First-principles data

- Dion–Jacobson Ta3Ba2CsO10, native tantalum interstitial (Ta(i)): r2SCAN with HSE06 band edges (remark: further charges may be stable) (5+/4+) transition level above the valence band 2.95 eV, (5+/4+) transition level below the conduction band 0.43 eV